Compound	Symmetry	Method	Remark	Energy of formation [eV per atom]
ordered Hf0.5Ti0.5S2	#15	r2SCAN+rVV10	-	-1.73
CaPtN	#123	rev-vdW-DF2	-	-0.82
Y2CN2O2	P63/mmc	WC	doubtful: it includes the strain energy of another functional's geometry	-2.26
LiInS	Cmcm	HSE06	-	-0.89
HfNbTi2N2	#6	HSE06	-	-1.26
V2Ru3Zn	#123	PET-OMAD-S (machine-learned potential)	-	-0.29
Sn2Hg2ZnS5	#119	r2SCAN	-	-0.32
KBiTi2O6	#99	r2SCAN	-	-2.66
V5Si	#65	HSE06	-	-0.36
Ni6FeSb	#65	LDA	doubtful: it includes the strain energy of another functional's geometry	-0.06
Ag2Ga2S3Te	#156	rVV10	-	-0.13
CsRbAu2I2F4	#8	PBEsol	-	-1.42
In2Al3P3Sb2	#160	HSE06	-	-0.35
NbCu2Al3	#123	LDA	doubtful: it includes the strain energy of another functional's geometry	-0.22
TaRuN2	#51	mBEEF	doubtful: it includes the strain energy of another functional's geometry	-0.26
ZnCd4In2S8	#119	PBEsol	-	-0.63
Ti3Ni2Ga	#123	MACE-MPA-0 (machine-learned potential)	-	-0.38
Zr3SeS5	#146	PET-OMat-S+D3(BJ) (machine-learned potential)	-	-1.62
HfZrTiTe3S3	#1	optB88-vdW	-	-1.30
Mg8SeSTe6	#6	PBEsol+D3(BJ)	-	-0.89
SrSnSe2	#8	r2SCAN	-	-1.40
WAg3	#47	HSE06	-	0.70
MoAl5	#38	PET-OMAD-S (machine-learned potential)	-	-0.09
ScZrO	P4/nmm	r2SCAN	-	-2.10